Compound	Space group	Functional	Permittivity at 633 nm (ε1)	Permittivity at 633 nm (ε2)
Zr3RuIr2	Cmmm	r²SCAN	2.7	24
tetragonal La2Pt4Ga3Sn	No. 115	r²SCAN	-5.8	14
hexagonal Ho5Ge3C	No. 193	r²SCAN	6.8	13
rhombohedral La4Rh2I	No. 166	r2SCAN+rVV10	2.8	10
orthorhombic MnFeZn2	No. 65	r²SCAN	-4.7	15
orthorhombic HoRhGe2	No. 71	r²SCAN	5.0	16
monoclinic TiV2Mo6	No. 12	r²SCAN	-2.3	30
tetragonal SrLaPd5Ge2	No. 123	r²SCAN	-4.5	14
Sr3Mg7Zn2	R-3m	r²SCAN	-12	9.6
monoclinic MgPd5	No. 12	r²SCAN	-9.8	18
orthorhombic Sr2NiPdAl4	No. 38	r²SCAN	-3.4	9.0
PdPt5	P4/mmm	r²SCAN	-25	22
monoclinic tantalum iridium telluride	No. 8	r2SCAN+rVV10	14	12
Ba2IrBiN	P4/mmm	r2SCAN+rVV10	1.5	5.2
Ti2Ni2Zn3	R-3m	r²SCAN	-4.7	24
orthorhombic La2CuZn3	No. 69	r²SCAN	-10	14